Calculated properties

[ωB97M-V/SMD//B3LYP-D4] H3O⁺-assisted cleavage of the Si–O bond by H3PO4 in water for the Si(OSiH3)3-OH cluster model of SiO2, 3 further explicit waters, etchant at 1 mol/L, its parts already together, associative path (remark: this method missed its lab check): Gibbs energy of the reactant complex relative to the separated reactants (25 °C) = 32.5 kJ/mol, Gibbs energy of the first transition state relative to the separated reactants (Si-O forms and H transfer, 25 °C) = 67.6 kJ/mol, Gibbs energy of the intermediate relative to the separated reactants (adduct, 25 °C) = 63.2 kJ/mol, Gibbs energy of the product complex relative to the separated reactants (25 °C) = 18.7 kJ/mol
[ωB97M-V/C-PCM//B3LYP-D4] aqueous Ge–N bond cleavage by HF and H3O⁺ in the GeF3-NH2 cluster model of an oxidized germanium nitride surface, 3 further explicit waters, etchant at 1 mol/L, its parts already together, associative path (remark: this method missed its lab check): Gibbs energy of the reactant complex relative to the separated reactants (25 °C) = 34.2 kJ/mol, Gibbs energy of the first transition state relative to the separated reactants (Ge-F forms and H transfer, 25 °C) = 32.4 kJ/mol, Gibbs energy of the first intermediate relative to the separated reactants (adduct, 25 °C) = 5.9 kJ/mol, Gibbs energy of the second intermediate relative to the separated reactants (adduct, 25 °C) = -48.0 kJ/mol, Gibbs energy of the third transition state relative to the separated reactants (Ge-O forms and H transfer, 25 °C) = -47.0 kJ/mol, Gibbs energy of the third intermediate relative to the separated reactants (adduct, 25 °C) = -88.9 kJ/mol
[LC-ωPBE-D3(BJ)/SMD//B3LYP-D4] wet-etch step in which aqueous HF2⁻ and NH4⁺ together break the Ge-Si bond of the SiGe model Ge(SiH3)2(OH)-SiH3, 3 further explicit waters, etchant at 1 mol/L, its parts already together, direct path with no adduct (remark: this method missed its lab check): Gibbs energy of the reactant complex relative to the separated reactants (25 °C) = 18.0 kJ/mol, Gibbs energy of the intermediate relative to the separated reactants (with the bond broken and a new group on the center, 25 °C) = 170.4 kJ/mol, Gibbs energy of the product complex relative to the separated reactants (25 °C) = 5.1 kJ/mol
[ωB97M-V/C-PCM//B3LYP-D4] Si nitride Si-N bond cleavage by OH⁻ (Si(NH2)3-NH2 cluster, aqueous phase), 4 further explicit waters, etchant at 1 mol/L, associative path (remark: this method missed its lab check): Gibbs energy of the reactant complex relative to the separated reactants (25 °C) = 36.3 kJ/mol, Gibbs energy of the first transition state relative to the separated reactants (Si-O forms, 25 °C) = 70.7 kJ/mol, Gibbs energy of the first intermediate relative to the separated reactants (adduct, 25 °C) = 44.5 kJ/mol, Gibbs energy of the second intermediate relative to the separated reactants (adduct, 25 °C) = 28.4 kJ/mol, Gibbs energy of the third transition state relative to the separated reactants (Si-N breaks, 25 °C) = 28.4 kJ/mol, Gibbs energy of the product complex relative to the separated reactants (25 °C) = -40.1 kJ/mol
[LC-ωPBE-D3(BJ)/SMD//B3LYP-D4] H2F3⁻-mediated Si–N bond scission in the SiCN model cluster Si(CH3)(OH)2-NHSiH3 in water, 3 further explicit waters, etchant at 1 mol/L, associative path (remark: this method missed its lab check): Gibbs energy of the reactant complex relative to the separated reactants (25 °C) = 19.7 kJ/mol, Gibbs energy of the first transition state relative to the separated reactants (Si-F forms, 25 °C) = 59.1 kJ/mol, Gibbs energy of the intermediate relative to the separated reactants (adduct, 25 °C) = 10.3 kJ/mol, Gibbs energy of the product complex relative to the separated reactants (25 °C) = -23.4 kJ/mol
[r²SCAN-D4/SMD//B3LYP-D4] Sc–O bond cleavage by F⁻ in the scandium silicate cluster model Sc(OH)2(H2O)-OSi(OH)3 in aqueous solution, 3 further explicit waters, etchant at 1 mol/L, a path on which the metal first binds the new group (remark: this method missed its lab check; includes the metal's uptake of water; the metal may hold too few waters; forms with a further bridge, which can be much lower, were left out): Gibbs energy of the reactant complex relative to the separated reactants (25 °C) = -50.0 kJ/mol, Gibbs energy of the first transition state relative to the separated reactants (Sc-F forms, 25 °C) = -24.9 kJ/mol, Gibbs energy of the first intermediate relative to the separated reactants (with the bond whole and a new group other than water on the metal, 25 °C) = -68.9 kJ/mol, Gibbs energy of the second transition state relative to the separated reactants (2 H transfers, 25 °C) = -50.0 kJ/mol, Gibbs energy of the second intermediate relative to the separated reactants (with the bond whole and a new group other than water on the metal, 25 °C) = -46.1 kJ/mol, Gibbs energy of the third transition state relative to the separated reactants (Sc-O breaks, 25 °C) = -31.0 kJ/mol
[LC-ωPBE-D3(BJ)/SMD//B3LYP-D4] Si–H cleavage reaction of SiH2(OH)-H with OH⁻ in water, 3 further explicit waters, etchant at 1 mol/L, associative path (remark: this method missed its lab check): Gibbs energy of the reactant complex relative to the separated reactants (25 °C) = -6.2 kJ/mol, Gibbs energy of the first transition state relative to the separated reactants (Si-O forms and H transfer, 25 °C) = 49.0 kJ/mol, Gibbs energy of the first intermediate relative to the separated reactants (adduct, 25 °C) = 18.4 kJ/mol, Gibbs energy of the second transition state relative to the separated reactants (Si-H breaks, 25 °C) = 51.6 kJ/mol, Gibbs energy of the second intermediate relative to the separated reactants (with the bond broken and a new group on the center, 25 °C) = 23.1 kJ/mol, Gibbs energy of the third transition state relative to the separated reactants (H transfer, 25 °C) = 24.4 kJ/mol
[ωB97M-V/SMD//B3LYP-D4] the aqueous cleavage of the Si-Ge bond of Si(GeH3)3-GeH3 (a cluster model of SiGe) by acid hydrolysis with H3O⁺, 3 further explicit waters, etchant at 1 mol/L, direct path with no adduct (remark: this method missed its lab check; probably too high, as the hydronium must stay beside the bond): Gibbs energy of the reactant complex relative to the separated reactants (25 °C) = 30.8 kJ/mol, Gibbs energy of the transition state relative to the separated reactants (Si-O forms, Si-Ge breaks and 2 H transfers, 25 °C) = 189.0 kJ/mol, Gibbs energy of the product complex relative to the separated reactants (25 °C) = 7.5 kJ/mol
[ωB97M-V/SMD//B3LYP-D4] breaking of the Si–N bond in the SiCN model compound Si(CH3)2(NH2)-NHSiH3 by the HO2⁻ ion (its O–O bond remaining unbroken) under aqueous conditions, 3 further explicit waters, etchant at 1 mol/L, associative path (remark: this method missed its lab check): Gibbs energy of the reactant complex relative to the separated reactants (25 °C) = 13.4 kJ/mol, Gibbs energy of the first transition state relative to the separated reactants (Si-O forms, 25 °C) = 62.9 kJ/mol, Gibbs energy of the intermediate relative to the separated reactants (adduct, 25 °C) = 51.7 kJ/mol, Gibbs energy of the second transition state relative to the separated reactants (Si-N breaks and H transfer, 25 °C) = 77.6 kJ/mol, Gibbs energy of the product complex relative to the separated reactants (25 °C) = -3.4 kJ/mol
[PBE0-D3(BJ)/SMD//B3LYP-D4] attack of HF2⁻(aq) that breaks the Zr–O bond of Zr(OSiH3)2(OH)-OSiH3 (a cluster representing zirconium silicate), 3 further explicit waters, etchant at 1 mol/L, a path on which the metal first binds the new group (remark: this method missed its lab check; includes the metal's uptake of water; the metal may hold too few waters; forms with a further bridge, which can be much lower, were left out): Gibbs energy of the reactant complex relative to the separated reactants (25 °C) = -23.3 kJ/mol, Gibbs energy of the first transition state relative to the separated reactants (Zr-F forms and Zr-O breaks, 25 °C) = 32.7 kJ/mol, Gibbs energy of the first intermediate relative to the separated reactants (with the bond whole and a new group other than water on the metal, 25 °C) = -58.0 kJ/mol, Gibbs energy of the second transition state relative to the separated reactants (Zr-F forms and Zr-O breaks, 25 °C) = -8.8 kJ/mol, Gibbs energy of the second intermediate relative to the separated reactants (with the bond whole and a new group other than water on the metal, 25 °C) = -81.7 kJ/mol, Gibbs energy of the third transition state relative to the separated reactants (H transfer, 25 °C) = -49.9 kJ/mol
[ωB97M-V/C-PCM//B3LYP-D4] hydrolysis of the Si-Si bond in Si(SiH3)(OH)2-SiH3 (a cluster model of silicon) in aqueous solution, 6 further explicit waters, in pure water, associative path (remark: this method missed its lab check): Gibbs energy of the reactant complex relative to the separated reactants (25 °C) = 8.2 kJ/mol, Gibbs energy of the first intermediate relative to the separated reactants (adduct, 25 °C) = 86.6 kJ/mol, Gibbs energy of the second transition state relative to the separated reactants (Si-Si breaks, 25 °C) = 85.1 kJ/mol, Gibbs energy of the second intermediate relative to the separated reactants (with the bond broken and a new group on the center, 25 °C) = 68.3 kJ/mol, Gibbs energy of the third transition state relative to the separated reactants (H transfer, 25 °C) = 70.4 kJ/mol, Gibbs energy of the product complex relative to the separated reactants (25 °C) = -104.7 kJ/mol
[LC-ωPBE-D3(BJ)/SMD//B3LYP-D4] aqueous Si–H oxidation of SiH3-H with ClO⁻ as the oxidizing agent, 3 further explicit waters, etchant at 1 mol/L, multistep oxidation (remark: this method missed its lab check): Gibbs energy of the reactant complex relative to the separated reactants (25 °C) = 39.2 kJ/mol, Gibbs energy of the intermediate relative to the separated reactants (adduct, 25 °C) = 56.8 kJ/mol, Gibbs energy of the second transition state relative to the separated reactants (H-O forms, Si-H breaks and O-Cl breaks, 25 °C) = 119.0 kJ/mol, Gibbs energy of the product complex relative to the separated reactants (25 °C) = -374.8 kJ/mol
[PBE0-D3(BJ)/SMD//B3LYP-D4] Si–O bond cleavage of Si(CH2CH2CF3)(CH3)2–OSiH3 by HF in aqueous solution (cluster model of a silylated oxide or low-k dielectric film), 3 further explicit waters, etchant at 1 mol/L, associative path (remark: this method missed its lab check): Gibbs energy of the reactant complex relative to the separated reactants (25 °C) = 27.2 kJ/mol, Gibbs energy of the intermediate relative to the separated reactants (adduct, 25 °C) = 112.9 kJ/mol, Gibbs energy of the product complex relative to the separated reactants (25 °C) = 23.7 kJ/mol
[LC-ωPBE-D3(BJ)/SMD//B3LYP-D4] aqueous cleavage of the Si-Ge bond of SiH2-Ge on an edge of a ten-atom cage cut from silicon and capped with H, as on a (100) face, with Si elsewhere (a cluster model of SiGe) by water, 3 further explicit waters, in pure water, direct path with no adduct (remark: this method missed its lab check): Gibbs energy of the reactant complex relative to the separated reactants (25 °C) = 17.0 kJ/mol, Gibbs energy of the first transition state relative to the separated reactants (Si-O forms, Si-Ge breaks and 2 H transfers, 25 °C) = 111.5 kJ/mol, Gibbs energy of the intermediate relative to the separated reactants (with the bond broken and a new group on the center, 25 °C) = 107.0 kJ/mol, Gibbs energy of the second transition state relative to the separated reactants (2 H transfers, 25 °C) = 109.6 kJ/mol, Gibbs energy of the product complex relative to the separated reactants (25 °C) = -2.9 kJ/mol
[ωB97M-V/C-PCM//B3LYP-D4] Ge–O bond scission in Ge(OH)-OGeOH, a molecular model of GeO, via acidic hydrolysis with H3O⁺ in water, 3 further explicit waters, etchant at 1 mol/L, associative path (remark: this method missed its lab check): Gibbs energy of the reactant complex relative to the separated reactants (25 °C) = 28.8 kJ/mol, Gibbs energy of the first transition state relative to the separated reactants (Ge-O forms, 25 °C) = 33.5 kJ/mol, Gibbs energy of the first intermediate relative to the separated reactants (adduct, 25 °C) = -2.3 kJ/mol, Gibbs energy of the second transition state relative to the separated reactants (H transfer, 25 °C) = 7.3 kJ/mol, Gibbs energy of the second intermediate relative to the separated reactants (adduct, 25 °C) = -5.8 kJ/mol, Gibbs energy of the third intermediate relative to the separated reactants (adduct, 25 °C) = 12.2 kJ/mol
[LC-ωPBE-D3(BJ)/SMD//B3LYP-D4] aqueous cleavage of the Si-O bond of Si(OH)2-O in the ring Si(OH)2O(SiH2O) (a cluster model of strained SiO2) by OH⁻ with N(CH3)4⁺, 3 further explicit waters, etchant at 1 mol/L, its parts already together, associative path (remark: this method missed its lab check): Gibbs energy of the reactant complex relative to the separated reactants (25 °C) = -31.2 kJ/mol, Gibbs energy of the first transition state relative to the separated reactants (Si-O forms and 2 H transfers, 25 °C) = 0.7 kJ/mol, Gibbs energy of the intermediate relative to the separated reactants (adduct, 25 °C) = -53.9 kJ/mol, Gibbs energy of the second transition state relative to the separated reactants (Si-O breaks, 25 °C) = -45.1 kJ/mol, Gibbs energy of the product complex relative to the separated reactants (25 °C) = -123.1 kJ/mol
[ωB97M-V/C-PCM//B3LYP-D4] H3PO4-induced splitting of the Si–N bond in a water-solvated silicon nitride cluster (Si(NH2)2(OH)-NHSiH3), 2 further explicit waters, etchant at 1 mol/L, associative path (remark: this method missed its lab check): Gibbs energy of the reactant complex relative to the separated reactants (25 °C) = -18.9 kJ/mol, Gibbs energy of the first transition state relative to the separated reactants (Si-O forms and H transfer, 25 °C) = 14.3 kJ/mol, Gibbs energy of the first intermediate relative to the separated reactants (adduct, 25 °C) = -45.9 kJ/mol, Gibbs energy of the second transition state relative to the separated reactants (Si-O forms, 25 °C) = -16.9 kJ/mol, Gibbs energy of the second intermediate relative to the separated reactants (adduct, 25 °C) = -31.5 kJ/mol, Gibbs energy of the third transition state relative to the separated reactants (2 H transfers, 25 °C) = -5.9 kJ/mol
[DLPNO-CCSD(T)/CBS//B3LYP-D4 plus ωB97M-V/SMD solvation] the aqueous cleavage of the Si-Sb bond of SiF3-SbH2 (a cluster model of antimony-doped silicon) by water, 3 further explicit waters, in pure water, associative path (remark: this method missed its lab check): Gibbs energy of the reactant complex relative to the separated reactants (25 °C) = 31.3 kJ/mol, Gibbs energy of the first transition state relative to the separated reactants (Si-O forms and H transfer, 25 °C) = 62.9 kJ/mol, Gibbs energy of the first intermediate relative to the separated reactants (adduct, 25 °C) = 28.5 kJ/mol, Gibbs energy of the second transition state relative to the separated reactants (Si-Sb breaks, 25 °C) = 61.4 kJ/mol, Gibbs energy of the second intermediate relative to the separated reactants (with the bond broken and a new group on the center, 25 °C) = 50.3 kJ/mol, Gibbs energy of the third transition state relative to the separated reactants (3 H transfers, 25 °C) = 57.3 kJ/mol
[ωB97M-V/SMD//B3LYP-D4] the aqueous cleavage of the Si-N bond of Si(NHSiH3)(NH2)2-NH2 (a cluster model of silicon nitride) by H2F3⁻, 3 further explicit waters, etchant at 1 mol/L, associative path (remark: this method missed its lab check): Gibbs energy of the reactant complex relative to the separated reactants (25 °C) = -8.0 kJ/mol, Gibbs energy of the first transition state relative to the separated reactants (Si-F forms, 25 °C) = 11.2 kJ/mol, Gibbs energy of the first intermediate relative to the separated reactants (adduct, 25 °C) = -47.8 kJ/mol, Gibbs energy of the second intermediate relative to the separated reactants (adduct, 25 °C) = -49.8 kJ/mol, Gibbs energy of the second transition state relative to the separated reactants (Si-N breaks and H transfer, 25 °C) = -26.6 kJ/mol, Gibbs energy of the product complex relative to the separated reactants (25 °C) = -109.1 kJ/mol
[r²SCAN-D4/SMD//B3LYP-D4] aqueous cleavage of the Si-B bond of SiF3-BH3⁻ (a cluster model of boron-doped silicon) by F⁻, 3 further explicit waters, etchant at 1 mol/L, associative path (remark: this method missed its lab check; continuum solvation is poor at so high a charge): Gibbs energy of the reactant complex relative to the separated reactants (25 °C) = 38.1 kJ/mol, Gibbs energy of the first transition state relative to the separated reactants (Si-O forms and H transfer, 25 °C) = 91.1 kJ/mol, Gibbs energy of the first intermediate relative to the separated reactants (adduct, 25 °C) = 84.5 kJ/mol, Gibbs energy of the second transition state relative to the separated reactants (H transfer, 25 °C) = 117.4 kJ/mol, Gibbs energy of the second intermediate relative to the separated reactants (adduct, 25 °C) = 9.7 kJ/mol, Gibbs energy of the third transition state relative to the separated reactants (Si-F forms and Si-B breaks, 25 °C) = 56.5 kJ/mol
[ωB97M-V/C-PCM//B3LYP-D4] aqueous cleavage of the Si-N bond of SiCl(OH)2-NHSiH3 (a cluster model of nitride with leftover Cl) by H3PO4 with H3O⁺, 3 further explicit waters, etchant at 1 mol/L, its parts already together, associative path (remark: this method missed its lab check): Gibbs energy of the reactant complex relative to the separated reactants (25 °C) = 31.0 kJ/mol, Gibbs energy of the first transition state relative to the separated reactants (Si-O forms, 25 °C) = 32.3 kJ/mol, Gibbs energy of the intermediate relative to the separated reactants (adduct, 25 °C) = 15.0 kJ/mol, Gibbs energy of the second transition state relative to the separated reactants (Si-N breaks, 25 °C) = 39.7 kJ/mol, Gibbs energy of the product complex relative to the separated reactants (25 °C) = -36.2 kJ/mol
[LC-ωPBE-D3(BJ)/SMD//B3LYP-D4] the aqueous cleavage of the Si-N bond of SiF3-N(CH3)SiH3 (a cluster model of SiCN) by OH⁻, 3 further explicit waters, etchant at 1 mol/L, associative path (remark: this method missed its lab check): Gibbs energy of the reactant complex relative to the separated reactants (25 °C) = 37.2 kJ/mol, Gibbs energy of the first transition state relative to the separated reactants (Si-O forms and H transfer, 25 °C) = 42.4 kJ/mol, Gibbs energy of the first intermediate relative to the separated reactants (adduct, 25 °C) = -63.9 kJ/mol, Gibbs energy of the second transition state relative to the separated reactants (H transfer, 25 °C) = -20.8 kJ/mol, Gibbs energy of the second intermediate relative to the separated reactants (adduct, 25 °C) = -25.6 kJ/mol, Gibbs energy of the third intermediate relative to the separated reactants (adduct, 25 °C) = -40.9 kJ/mol
[ωB97M-V/C-PCM//B3LYP-D4] the aqueous cleavage of the Si-O bond of Si(CH3)(OH)2-OSiH3 (a cluster model of a low-k organosilicate) by H2O2 (keeping its O-O bond), 3 further explicit waters, etchant at 1 mol/L, associative path (remark: this method missed its lab check): Gibbs energy of the reactant complex relative to the separated reactants (25 °C) = 19.6 kJ/mol, Gibbs energy of the first intermediate relative to the separated reactants (adduct, 25 °C) = 100.5 kJ/mol, Gibbs energy of the second intermediate relative to the separated reactants (adduct, 25 °C) = 81.6 kJ/mol, Gibbs energy of the third transition state relative to the separated reactants (Si-O breaks, 25 °C) = 81.3 kJ/mol, Gibbs energy of the product complex relative to the separated reactants (25 °C) = 40.6 kJ/mol
[r²SCAN-D4/SMD//B3LYP-D4] the aqueous cleavage of the Si-N bond of Si(NH2)3-N(SiH3)2 (a cluster model of silicon nitride) by H3PO4 with H3O⁺, 3 further explicit waters, etchant at 1 mol/L, its parts already together, associative path (remark: this method missed its lab check): Gibbs energy of the reactant complex relative to the separated reactants (25 °C) = -28.9 kJ/mol, Gibbs energy of the first transition state relative to the separated reactants (Si-O forms, 25 °C) = -10.9 kJ/mol, Gibbs energy of the first intermediate relative to the separated reactants (adduct, 25 °C) = -90.8 kJ/mol, Gibbs energy of the second intermediate relative to the separated reactants (adduct, 25 °C) = -72.7 kJ/mol, Gibbs energy of the third transition state relative to the separated reactants (Si-O forms, 25 °C) = -63.5 kJ/mol